- Ni$_{3}$PdO$_{6}$ [R3, #146]: r2SCAN+U F$_{vib}$(50 K) 73 meV/atom, F$_{vib}$(100 K) 73 meV/atom, F$_{vib}$(200 K) 67 meV/atom, F$_{vib}$(298 K) 54 meV/atom, F$_{vib}$(600 K) -19 meV/atom, F$_{vib}$(1000 K) -171 meV/atom
- DySnGe [Cmcm]: r²SCAN F$_{vib}$(50 K) 21 meV/atom, F$_{vib}$(100 K) 15 meV/atom, F$_{vib}$(200 K) -11 meV/atom, F$_{vib}$(298 K) -48 meV/atom, F$_{vib}$(600 K) -207 meV/atom, F$_{vib}$(1000 K) -477 meV/atom
- Pr$_{2}$(C$_{2}$O$_{4}$)(HPO$_{3}$)$_{2}$·4H$_{2}$O [P$\bar{1}$, #2]: r²SCAN F$_{vib}$(50 K) 161 meV/atom, F$_{vib}$(100 K) 159 meV/atom, F$_{vib}$(200 K) 150 meV/atom, F$_{vib}$(298 K) 136 meV/atom, F$_{vib}$(600 K) 67 meV/atom, F$_{vib}$(1000 K) -69 meV/atom
- EuZn2Ge2 [P4/nmm]: r²SCAN F$_{vib}$(50 K) 23 meV/atom, F$_{vib}$(100 K) 18 meV/atom, F$_{vib}$(200 K) -7 meV/atom, F$_{vib}$(298 K) -43 meV/atom, F$_{vib}$(600 K) -197 meV/atom, F$_{vib}$(1000 K) -461 meV/atom
- CaZr2TeO8 [Cmmm]: r²SCAN F$_{vib}$(50 K) 69 meV/atom, F$_{vib}$(100 K) 68 meV/atom, F$_{vib}$(200 K) 60 meV/atom, F$_{vib}$(298 K) 45 meV/atom, F$_{vib}$(600 K) -38 meV/atom, F$_{vib}$(1000 K) -202 meV/atom
- RbInTe2 [I4/mcm]: r2SCAN+rVV10 F$_{vib}$(50 K) 15 meV/atom, F$_{vib}$(100 K) 6 meV/atom, F$_{vib}$(200 K) -26 meV/atom, F$_{vib}$(298 K) -71 meV/atom, F$_{vib}$(600 K) -253 meV/atom, F$_{vib}$(1000 K) -553 meV/atom
- alpha-Sn: r²SCAN F$_{vib}$(50 K) 21 meV/atom, F$_{vib}$(100 K) 14 meV/atom, F$_{vib}$(200 K) -14 meV/atom, F$_{vib}$(298 K) -53 meV/atom, F$_{vib}$(600 K) -217 meV/atom, F$_{vib}$(1000 K) -494 meV/atom
- CuSc$_{2}$B$_{4}$O$_{10}$ [P2$_{1}$/c, #14]: r²SCAN F$_{vib}$(50 K) 106 meV/atom, F$_{vib}$(100 K) 106 meV/atom, F$_{vib}$(200 K) 102 meV/atom, F$_{vib}$(298 K) 93 meV/atom, F$_{vib}$(600 K) 38 meV/atom, F$_{vib}$(1000 K) -85 meV/atom
- Ba$_{2}$MnZrSe$_{5}$ [Cmc2$_{1}$, #36]: r2SCAN+rVV10 F$_{vib}$(50 K) 22 meV/atom, F$_{vib}$(100 K) 16 meV/atom, F$_{vib}$(200 K) -9 meV/atom, F$_{vib}$(298 K) -46 meV/atom, F$_{vib}$(600 K) -203 meV/atom, F$_{vib}$(1000 K) -471 meV/atom
- β-AgI: r2SCAN+rVV10 F$_{vib}$(50 K) 10 meV/atom, F$_{vib}$(100 K) -2 meV/atom, F$_{vib}$(200 K) -43 meV/atom, F$_{vib}$(298 K) -96 meV/atom, F$_{vib}$(600 K) -303 meV/atom, F$_{vib}$(1000 K) -637 meV/atom
- Ba$_{3}$Sc$_{2}$O$_{5}$Se [P4/mmm, #123]: r²SCAN F$_{vib}$(50 K) 46 meV/atom, F$_{vib}$(100 K) 43 meV/atom, F$_{vib}$(200 K) 28 meV/atom, F$_{vib}$(298 K) 3 meV/atom, F$_{vib}$(600 K) -112 meV/atom, F$_{vib}$(1000 K) -322 meV/atom
- LaNiTeO6 [C2]: r2SCAN+U F$_{vib}$(50 K) 69 meV/atom, F$_{vib}$(100 K) 67 meV/atom, F$_{vib}$(200 K) 58 meV/atom, F$_{vib}$(298 K) 42 meV/atom, F$_{vib}$(600 K) -43 meV/atom, F$_{vib}$(1000 K) -211 meV/atom
- K2FeF5 [Pnma]: r2SCAN+U F$_{vib}$(50 K) 42 meV/atom, F$_{vib}$(100 K) 39 meV/atom, F$_{vib}$(200 K) 23 meV/atom, F$_{vib}$(298 K) -3 meV/atom, F$_{vib}$(600 K) -123 meV/atom, F$_{vib}$(1000 K) -340 meV/atom
- BaMgGe [P4/nmm, #129]: r²SCAN F$_{vib}$(50 K) 25 meV/atom, F$_{vib}$(100 K) 19 meV/atom, F$_{vib}$(200 K) -4 meV/atom, F$_{vib}$(298 K) -39 meV/atom, F$_{vib}$(600 K) -191 meV/atom, F$_{vib}$(1000 K) -451 meV/atom
- AgGaGeSe4 [I-4]: r2SCAN+rVV10 F$_{vib}$(50 K) 27 meV/atom, F$_{vib}$(100 K) 21 meV/atom, F$_{vib}$(200 K) -2 meV/atom, F$_{vib}$(298 K) -37 meV/atom, F$_{vib}$(600 K) -186 meV/atom, F$_{vib}$(1000 K) -443 meV/atom
- Ca2Mn3O8 [C2/m]: r2SCAN+U F$_{vib}$(50 K) 75 meV/atom, F$_{vib}$(100 K) 74 meV/atom, F$_{vib}$(200 K) 68 meV/atom, F$_{vib}$(298 K) 56 meV/atom, F$_{vib}$(600 K) -16 meV/atom, F$_{vib}$(1000 K) -166 meV/atom